DFT results

Task: estimate the r2SCAN result for Sc2Rh4Pt2B (I4/mmm).
Answer: cell length a 5.690 Å, unit cell dimension c 7.975 Å, crystal density 11.61 g/cm³, ⟨dNN⟩ 2.238 Å and shortest nearest-neighbor distance 2.065 Å